wurtzite AlN [P63mc] by PBE+D2 => theoretical band gap 4.1 eV; vs experiment: band gap = 6.0 eV (wurtzite, 300 K)
fergusonite NbLaO4 (010) surface, film thickness 17.1 Å by DFT (PBEsol) => ionization energy 6.9 eV
CuAuLi4Sb2 (11-20) surface [R3m], film thickness 11.3 Å by DFT (PBEsol) => surface energy 0.6 J/m²
ReSTe [I-4m2], neutral S-on-Te antisite, 24-atom cell by DFT (PBEsol) => mean outward shift of the defect site's first shell of neighbours -0.068 Å, largest shift of a host atom 0.091 Å
WC-type MoN [P-6m2], (11-20) surface, 8.5 Å film by DFT (PBEsol) => density of states within about 0.2 eV of the Fermi level 0.625 states/eV per atom
InGaAl2Se6 [Cm] by r2SCAN meta-GGA => theoretical widest gap near the Fermi level 1.804 eV, theoretical gap between filled and empty levels 1.804 eV
KFeSe2 [C2/c], neutral Se vacancy, 32-atom cell by DFT (PBE) => theoretical widest gap near the Fermi level 0.530 eV, theoretical gap between filled and empty levels 0.530 eV
orthorhombic MgSiN2 (010) surface [Pna21], film thickness 9.7 Å by HSE06@PBE => electron affinity 2.1 eV
CuCoSi2 (100) surface [Pmn21], film thickness 8.5 Å by DFT (PBEsol) => theoretical band gap 0.0 eV
Sc3Al2N5 [R-3m], neutral Sc vacancy (site 2 of 2), 40-atom cell by AM05 (remark: doubtful) => net spin moment of the cell 0.020 μB, largest spin moment on one atom 0.002 μB
TiWTa4C6 (010) surface [C2/m], film thickness 14.1 Å by DFT (PBE) => surface energy 3.3 J/m²
WGeSi [C2/m] by DFT (PBEsol) => density of states within about 0.4 eV of the Fermi level 0.196 states/eV per atom